Crystal  Method  Remark  ρ [g/cm^3]  Elastic modulus [GPa]  ⟨CN_cation⟩  Average bond distance [Å]  Energy of formation ΔEf [eV/atom]
glassy La0.8Si0.2O1.6  r2SCAN+rVV10  a learned potential made the glass  5.773  77.6  6.24  2.370  -3.60